{"compound": "hydroxylated α-Al2O3(0001), with 15.3 bridging OH per nm²", "system": "O atom (in C8H10O2Ru; bonded to C; one of 2 alike) of the adsorbed product of the step Ru(dmbd)(CO)3 → Ru(dmbd)(CO)2* + CO (dmbd = 2,3-dimethylbutadiene), coverage 0.73 per nm²", "method": "r²SCAN+rVV10", "remark": "the product may have lower forms", "internuclear distance of the oxygen-carbon bond [angstrom]": 1.16, "perpendicular height above the outermost heavy atom of the adsorbate-free substrate [angstrom]": 3.1}
{"compound": "OH-terminated α-cristobalite SiO2(101) bearing 4.9 single Si–OH groups per square nanometer", "system": "O atom (in a molecule with no bond to the surface; bonded to C; accepting 2 H bonds from O) of intact adsorbed tBuCOOH, θ = 0.61 nm⁻²", "method": "r²SCAN+rVV10", "internuclear distance of the oxygen-carbon bond [angstrom]": 1.23, "closest H···acceptor contact distance in hydrogen bonds received from O–H groups [angstrom]": 1.68, "perpendicular height above the outermost heavy atom of the adsorbate-free substrate [angstrom]": 1.2}
{"compound": "NH2/NH-terminated a-Si3N4 (4.3 NH2 nm⁻², 4.3 NH nm⁻²)", "system": "O atom (in C5HF6O2, which has no bond to the surface; bonded to C; accepting an H bond from N; one of 2 alike) of reacted hexafluoroacetylacetone (enol) (split into C5HF6O2 (with no bond to the surface) and H (on N)), θ = 0.86 nm⁻²", "method": "r²SCAN+rVV10", "remark": "one small patch, and a learned potential made the glass; the surface is metastable, as it has a lower form; other products may be lower", "internuclear distance of the oxygen-carbon bond [angstrom]": 1.24, "length of the hydrogen bond accepted from nitrogen, measured between H and the acceptor [angstrom]": 2.17, "perpendicular height above the outermost heavy atom of the adsorbate-free substrate [angstrom]": 0.4}
{"compound": "bare NiSi(010), in the setting Pnma, whose b is the shortest axis", "system": "O atom (bonded to C; one of 4 alike) of intact adsorbed W(CO)6, coverage 0.89 per nm²", "method": "r²SCAN+rVV10", "remark": "the thin slab distorts; the surface is metastable, as it has a lower form; a bond of the surface opens", "internuclear distance of the oxygen-carbon bond [angstrom]": 1.15, "perpendicular height above the outermost heavy atom of the adsorbate-free substrate [angstrom]": 3.8}